Simulation summary

* amorphous InGaZnO$_{4}$ with a low mass density of 5.24 g cm⁻³, H atom (neighbours Ga at 1.64 Å (which has 4 O), Zn at 1.78 Å (3 O); nearest O at 2.79 and 2.82 Å) at an O vacancy holding two H (charge +1; as one H on metal and a hydroxyl; the missing O was bonded to 1 In, 1 Ga and 1 Zn; nearest metals Ga at 1.7 Å, Zn at 2.0 Å, Zn at 2.9 Å, In at 3.0 Å and In at 3.6 Å): HSE06 on r2SCAN geometries (remark: not checked against measurements; a learned potential made the glass) A$_{iso}$(¹H) 6.8 MHz, smallest-magnitude eigenvalue of the ¹H hyperfine matrix 5.9 MHz, principal value of A(¹H) with the second-largest magnitude 6.3 MHz, ¹H hyperfine coupling tensor principal component (largest in magnitude) 8.3 MHz
* amorphous oxide of In and Zn in the atomic ratio 1:1, H atom (neighbours Zn at 1.70 Å (which has 5 O), In at 2.07 Å (4 O), In at 2.43 Å (5 O); nearest O at 2.40 and 2.41 Å) with the most spin in its sphere at interstitial H (charge 0; as H on metal; nearest metals Zn at 1.7 Å, In at 2.1 Å, In at 2.4 Å, In at 3.0 Å and In at 3.3 Å): LAK on r2SCAN geometries (remark: a learned potential made the glass; the structure isn't a minimum in HSE06; this form is never the stable one in HSE06) A$_{iso}$(¹H) 587 MHz, smallest-magnitude eigenvalue of the ¹H hyperfine matrix 584 MHz, principal value of A(¹H) with the second-largest magnitude 588 MHz, ¹H hyperfine coupling tensor principal component (largest in magnitude) 590 MHz
* amorphous Ga2O3, H atom (neighbours Ga at 1.77 Å (which has 4 O); nearest O at 1.86 and 2.54 Å) at interstitial H (charge 0; as H on metal; nearest metals Ga at 1.8 Å, Ga at 2.3 Å, Ga at 2.7 Å, Ga at 3.0 Å and Ga at 3.0 Å): r2SCAN meta-GGA (remark: a learned potential made the glass; this form is never the stable one in HSE06) A$_{iso}$(¹H) 906 MHz, smallest-magnitude eigenvalue of the ¹H hyperfine matrix 898 MHz, principal value of A(¹H) with the second-largest magnitude 906 MHz, ¹H hyperfine coupling tensor principal component (largest in magnitude) 914 MHz
* amorphous In-Zn oxide (In:Zn = 2:1), H atom (neighbours Zn at 1.72 Å (which has 4 O), In at 2.30 Å (6 O); nearest O at 2.40 and 2.52 Å) with the most spin in its sphere at interstitial H (charge 0; as H on metal; nearest metals Zn at 1.7 Å, In at 2.3 Å, Zn at 2.4 Å, Zn at 2.6 Å and In at 3.2 Å): LAK on r2SCAN geometries (remark: a learned potential made the glass; the structure isn't a minimum in HSE06; this form is never the stable one in HSE06) A$_{iso}$(¹H) 777 MHz, smallest-magnitude eigenvalue of the ¹H hyperfine matrix 775 MHz, principal value of A(¹H) with the second-largest magnitude 777 MHz, ¹H hyperfine coupling tensor principal component (largest in magnitude) 780 MHz
* amorphous Ga-Zn oxide (Ga:Zn = 2:1), H atom (neighbours Ga at 1.65 Å (which has 4 O), Ga at 1.79 Å (4 O); nearest O at 2.47 and 2.49 Å) at an O vacancy holding one H (charge 0; as H on metal; the missing O was bonded to 3 Ga; nearest metals Ga at 1.7 Å, Ga at 1.7 Å, Ga at 2.0 Å, Ga at 3.3 Å and Zn at 3.4 Å): HSE06 on r2SCAN geometries (remark: not checked against measurements; a learned potential made the glass; this form is never the stable one in HSE06) A$_{iso}$(¹H) 124 MHz, smallest-magnitude eigenvalue of the ¹H hyperfine matrix 115 MHz, principal value of A(¹H) with the second-largest magnitude 119 MHz, ¹H hyperfine coupling tensor principal component (largest in magnitude) 137 MHz
* amorphous oxide of In and Zn in the atomic ratio 5:1, H atom (neighbours In at 1.87 Å (which has 4 O), In at 2.11 Å (5 O), In at 2.19 Å (5 O); nearest O at 2.54 and 2.57 Å) at an O vacancy holding two H (charge +1; as two H on metals; the missing O was bonded to 3 In; nearest metals In at 2.1 Å, In at 2.1 Å, In at 2.2 Å, Zn at 3.3 Å and Zn at 3.4 Å): HSE06 on r2SCAN geometries (remark: a learned potential made the glass; the structure isn't a minimum in HSE06; this form is never the stable one in HSE06) A$_{iso}$(¹H) 8.2 MHz, smallest-magnitude eigenvalue of the ¹H hyperfine matrix 5.7 MHz, principal value of A(¹H) with the second-largest magnitude 6.7 MHz, ¹H hyperfine coupling tensor principal component (largest in magnitude) 12.2 MHz
* amorphous Ga-Zn oxide (Ga:Zn = 1:2), H atom (neighbours Zn at 1.62 Å (which has 3 O), Zn at 1.89 Å (3 O), Zn at 2.24 Å (4 O); nearest O at 2.62 and 2.66 Å) at an O vacancy holding one H (charge 0; as H on metal; the missing O was bonded to 1 Ga and 3 Zn; nearest metals Zn at 1.7 Å, Zn at 1.9 Å, Zn at 2.3 Å, Ga at 2.7 Å and Zn at 3.3 Å): HSE06 on r2SCAN geometries (remark: not checked against measurements; a learned potential made the glass; this form is never the stable one in HSE06) A$_{iso}$(¹H) 20.1 MHz, smallest-magnitude eigenvalue of the ¹H hyperfine matrix 18.1 MHz, principal value of A(¹H) with the second-largest magnitude 18.7 MHz, ¹H hyperfine coupling tensor principal component (largest in magnitude) 23.6 MHz
* amorphous oxide of In and Zn in the atomic ratio 1:2, H atom (neighbours Zn at 1.64 Å (which has 3 O), In at 2.10 Å (4 O); nearest O at 2.50 and 2.54 Å) with the most spin in its sphere at an O vacancy holding two H (charge +1; as two H on metals; the missing O was bonded to 1 In and 3 Zn; nearest metals Zn at 1.7 Å, In at 1.9 Å, Zn at 2.2 Å, Zn at 2.7 Å and In at 3.2 Å): HSE06 on r2SCAN geometries (remark: a learned potential made the glass; this form is never the stable one in HSE06) A$_{iso}$(¹H) 618 MHz, smallest-magnitude eigenvalue of the ¹H hyperfine matrix 617 MHz, principal value of A(¹H) with the second-largest magnitude 618 MHz, ¹H hyperfine coupling tensor principal component (largest in magnitude) 618 MHz
* amorphous In-Ga-Zn oxide (In:Ga:Zn = 3:1:2), H atom (neighbours Zn at 1.74 Å (which has 4 O), In at 1.87 Å (5 O), In at 2.37 Å (5 O); nearest O at 2.60 and 2.63 Å) at an O vacancy holding one H (charge 0; as H on metal; the missing O was bonded to 2 In, 1 Ga and 1 Zn; nearest metals Zn at 1.9 Å, Ga at 2.0 Å, In at 2.1 Å, In at 2.2 Å and Ga at 3.7 Å): HSE06 on r2SCAN geometries (remark: not checked against measurements; a learned potential made the glass; it may ionize in a larger cell; this form is never the stable one in HSE06) A$_{iso}$(¹H) 56.9 MHz, smallest-magnitude eigenvalue of the ¹H hyperfine matrix 50.3 MHz, principal value of A(¹H) with the second-largest magnitude 52.0 MHz, ¹H hyperfine coupling tensor principal component (largest in magnitude) 68.4 MHz
* amorphous oxide of Ga and Zn in the atomic ratio 5:1, H atom (neighbours Ga at 1.61 Å (which has 3 O), Zn at 1.85 Å (4 O); nearest O at 2.41 and 2.73 Å) at an O vacancy holding one H (charge 0; as H on metal; the missing O was bonded to 2 Ga and 1 Zn; nearest metals Ga at 1.6 Å, Ga at 1.8 Å, Zn at 2.2 Å, Ga at 2.9 Å and Ga at 3.1 Å): HSE06 on r2SCAN geometries (remark: not checked against measurements; a learned potential made the glass; it may ionize in a larger cell; this form is never the stable one in HSE06) A$_{iso}$(¹H) 200 MHz, smallest-magnitude eigenvalue of the ¹H hyperfine matrix 194 MHz, principal value of A(¹H) with the second-largest magnitude 197 MHz, ¹H hyperfine coupling tensor principal component (largest in magnitude) 207 MHz
* amorphous In-Ga-Zn oxide (In:Ga:Zn = 1:2:1), H atom (neighbours Zn at 1.64 Å (which has 3 O), Zn at 1.73 Å (3 O); nearest O at 2.76 and 2.88 Å) at an O vacancy holding one H (charge 0; as H on metal; the missing O was bonded to 1 In and 2 Zn; nearest metals Zn at 1.8 Å, Zn at 1.8 Å, In at 2.6 Å, Ga at 3.3 Å and Ga at 3.7 Å): r2SCAN meta-GGA (remark: not checked against measurements; a learned potential made the glass; this form is never the stable one in HSE06) A$_{iso}$(¹H) 40.7 MHz, smallest-magnitude eigenvalue of the ¹H hyperfine matrix 36.6 MHz, principal value of A(¹H) with the second-largest magnitude 37.2 MHz, ¹H hyperfine coupling tensor principal component (largest in magnitude) 48.3 MHz
* amorphous indium gallium zinc oxide with an atomic ratio of In:Ga:Zn = 1:1:4, H atom (neighbours Zn at 1.64 Å (which has 3 O), Zn at 1.78 Å (4 O); nearest O at 2.73 and 2.73 Å) at an O vacancy holding one H (charge 0; as H on metal; the missing O was bonded to 1 Ga and 2 Zn; nearest metals Ga at 1.8 Å, Zn at 1.9 Å, Zn at 2.1 Å, Zn at 3.2 Å and Zn at 3.2 Å): r2SCAN meta-GGA (remark: not checked against measurements; a learned potential made the glass; this form is never the stable one in HSE06) A$_{iso}$(¹H) 82.1 MHz, smallest-magnitude eigenvalue of the ¹H hyperfine matrix 78.5 MHz, principal value of A(¹H) with the second-largest magnitude 79.3 MHz, ¹H hyperfine coupling tensor principal component (largest in magnitude) 88.5 MHz
* amorphous oxide of Ga and Zn in the atomic ratio 1:1, H atom (neighbours Ga at 1.61 Å (which has 3 O), Zn at 1.86 Å (3 O); nearest O at 2.63 and 2.66 Å) at an O vacancy holding one H (charge 0; as H on metal; the missing O was bonded to 2 Ga and 2 Zn; nearest metals Ga at 1.8 Å, Ga at 1.8 Å, Zn at 2.3 Å, Zn at 2.3 Å and Zn at 3.5 Å): HSE06 on r2SCAN geometries (remark: not checked against measurements; a learned potential made the glass; this form is never the stable one in HSE06) A$_{iso}$(¹H) 71.1 MHz, smallest-magnitude eigenvalue of the ¹H hyperfine matrix 66.3 MHz, principal value of A(¹H) with the second-largest magnitude 67.8 MHz, ¹H hyperfine coupling tensor principal component (largest in magnitude) 79.3 MHz
* amorphous In-Ga-Zn oxide (In:Ga:Zn = 1:1:2), H atom (neighbours Zn at 2.20 Å (which has 4 O), In at 2.25 Å (5 O); nearest O at 1.83 and 2.63 Å; H at 0.787 Å) at an O vacancy holding two H (charge +1; as H2; the missing O was bonded to 2 In and 2 Zn; nearest metals In at 2.1 Å, Zn at 2.3 Å, In at 2.6 Å, Zn at 3.0 Å and Ga at 3.4 Å): HSE06 on r2SCAN geometries (remark: not checked against measurements; a learned potential made the glass; it may ionize in a larger cell; this form is never the stable one in HSE06) A$_{iso}$(¹H) 133 MHz, smallest-magnitude eigenvalue of the ¹H hyperfine matrix 131 MHz, principal value of A(¹H) with the second-largest magnitude 133 MHz, ¹H hyperfine coupling tensor principal component (largest in magnitude) 135 MHz
* amorphous In-Ga-Zn oxide (In:Ga:Zn = 1:3:2), H atom (neighbours Zn at 1.71 Å (which has 4 O), Zn at 1.86 Å (3 O); nearest O at 2.41 and 2.43 Å) with the most spin in its sphere at interstitial H (charge 0; as H on metal; nearest metals Zn at 1.7 Å, Zn at 1.9 Å, Zn at 2.7 Å, In at 2.8 Å and Zn at 2.8 Å): r2SCAN meta-GGA (remark: a learned potential made the glass; this form is never the stable one in HSE06) A$_{iso}$(¹H) 801 MHz, smallest-magnitude eigenvalue of the ¹H hyperfine matrix 799 MHz, principal value of A(¹H) with the second-largest magnitude 801 MHz, ¹H hyperfine coupling tensor principal component (largest in magnitude) 803 MHz
* amorphous oxide of In and Ga in the atomic ratio 1:2, H atom (neighbours Ga at 2.04 Å (which has 4 O); nearest O at 2.29 and 2.36 Å) with the most spin in its sphere at interstitial H (charge 0; as H on metal; nearest metals Ga at 2.0 Å, Ga at 2.7 Å, Ga at 2.8 Å, Ga at 3.0 Å and Ga at 3.1 Å): r2SCAN meta-GGA (remark: a learned potential made the glass; this form is never the stable one in HSE06) A$_{iso}$(¹H) 1261 MHz, smallest-magnitude eigenvalue of the ¹H hyperfine matrix 1255 MHz, principal value of A(¹H) with the second-largest magnitude 1258 MHz, ¹H hyperfine coupling tensor principal component (largest in magnitude) 1270 MHz
* amorphous indium gallium zinc oxide with an atomic ratio of In:Ga:Zn = 4:1:1, H atom (neighbours Zn at 1.73 Å (which has 4 O); nearest O at 2.21 and 2.54 Å) at interstitial H (charge 0; as H on metal; nearest metals Zn at 1.7 Å, In at 2.7 Å, In at 2.7 Å, In at 2.8 Å and In at 3.0 Å): HSE06 on r2SCAN geometries (remark: a learned potential made the glass; this form is never the stable one in HSE06) A$_{iso}$(¹H) 891 MHz, smallest-magnitude eigenvalue of the ¹H hyperfine matrix 890 MHz, principal value of A(¹H) with the second-largest magnitude 891 MHz, ¹H hyperfine coupling tensor principal component (largest in magnitude) 892 MHz
* amorphous In-Zn oxide (In:Zn = 1:3), H atom (neighbours In at 1.83 Å (which has 4 O), Zn at 1.86 Å (3 O); nearest O at 2.56 and 2.76 Å) at an O vacancy holding two H (charge +1; as two H on metals; the missing O was bonded to 1 In and 3 Zn; nearest metals In at 1.9 Å, Zn at 2.1 Å, Zn at 2.2 Å, Zn at 2.4 Å and In at 3.3 Å): HSE06 on r2SCAN geometries (remark: a learned potential made the glass; the structure isn't a minimum in HSE06; this form is never the stable one in HSE06) A$_{iso}$(¹H) 11.6 MHz, smallest-magnitude eigenvalue of the ¹H hyperfine matrix 9.5 MHz, principal value of A(¹H) with the second-largest magnitude 9.8 MHz, ¹H hyperfine coupling tensor principal component (largest in magnitude) 15.3 MHz
* amorphous indium gallium zinc oxide with an atomic ratio of In:Ga:Zn = 1:3:6, H atom (neighbours Zn at 1.59 Å (which has 3 O), Zn at 1.73 Å (4 O), Ga at 2.13 Å (3 O); nearest O at 2.43 and 2.59 Å) at an O vacancy holding one H (charge 0; as H on metal; the missing O was bonded to 1 Ga and 2 Zn; nearest metals Ga at 1.7 Å, Zn at 1.8 Å, Zn at 2.2 Å, Zn at 2.6 Å and Ga at 3.2 Å): LAK on r2SCAN geometries (remark: not checked against measurements; a learned potential made the glass; this form is never the stable one in HSE06) A$_{iso}$(¹H) 203 MHz, smallest-magnitude eigenvalue of the ¹H hyperfine matrix 199 MHz, principal value of A(¹H) with the second-largest magnitude 201 MHz, ¹H hyperfine coupling tensor principal component (largest in magnitude) 210 MHz
* amorphous oxide of In and Ga in the atomic ratio 1:5, H atom (no metal; nearest O at 2.12 and 2.59 Å) with the most spin in its sphere at interstitial H (charge 0; as unbonded H; nearest metals Ga at 2.2 Å, Ga at 2.9 Å, Ga at 3.0 Å, Ga at 3.1 Å and Ga at 3.1 Å): r2SCAN meta-GGA (remark: a learned potential made the glass; this form is never the stable one in HSE06) A$_{iso}$(¹H) 1239 MHz, smallest-magnitude eigenvalue of the ¹H hyperfine matrix 1234 MHz, principal value of A(¹H) with the second-largest magnitude 1238 MHz, ¹H hyperfine coupling tensor principal component (largest in magnitude) 1244 MHz
* amorphous indium gallium zinc oxide with an atomic ratio of In:Ga:Zn = 5:1:6, H atom (neighbours Ga at 1.58 Å (which has 3 O); nearest O at 2.71 and 2.82 Å) at an O vacancy holding two H (charge +1; as one H on metal and a hydroxyl; the missing O was bonded to 2 In and 1 Ga; nearest metals Ga at 1.9 Å, In at 2.4 Å, In at 2.5 Å, Zn at 3.2 Å and Zn at 3.7 Å): r2SCAN meta-GGA (remark: not checked against measurements; a learned potential made the glass; this form is never the stable one in HSE06) A$_{iso}$(¹H) 37.3 MHz, smallest-magnitude eigenvalue of the ¹H hyperfine matrix 31.9 MHz, principal value of A(¹H) with the second-largest magnitude 32.9 MHz, ¹H hyperfine coupling tensor principal component (largest in magnitude) 46.9 MHz
* amorphous In-Ga-Zn oxide (In:Ga:Zn = 2:1:3), H atom (neighbours Zn at 1.62 Å (which has 3 O), Zn at 1.71 Å (3 O); nearest O at 2.58 and 2.71 Å) at an O vacancy holding one H (charge 0; as H on metal; the missing O was bonded to 2 In and 2 Zn; nearest metals Zn at 1.9 Å, In at 2.0 Å, Zn at 2.0 Å, In at 2.5 Å and In at 3.5 Å): HSE06 on r2SCAN geometries (remark: not checked against measurements; a learned potential made the glass; it may ionize in a larger cell; this form is never the stable one in HSE06) A$_{iso}$(¹H) 60.9 MHz, smallest-magnitude eigenvalue of the ¹H hyperfine matrix 59.2 MHz, principal value of A(¹H) with the second-largest magnitude 59.8 MHz, ¹H hyperfine coupling tensor principal component (largest in magnitude) 63.6 MHz
* amorphous oxide of Ga and Zn in the atomic ratio 1:5, H atom (neighbours Zn at 1.68 Å (which has 3 O), Zn at 1.83 Å (4 O); nearest O at 2.45 and 2.61 Å) at interstitial H (charge 0; as H on metal; nearest metals Zn at 1.7 Å, Zn at 1.8 Å, Zn at 3.0 Å, Zn at 3.1 Å and Zn at 3.3 Å): LAK on r2SCAN geometries (remark: a learned potential made the glass; this form is never the stable one in HSE06) A$_{iso}$(¹H) 470 MHz, smallest-magnitude eigenvalue of the ¹H hyperfine matrix 468 MHz, principal value of A(¹H) with the second-largest magnitude 470 MHz, ¹H hyperfine coupling tensor principal component (largest in magnitude) 471 MHz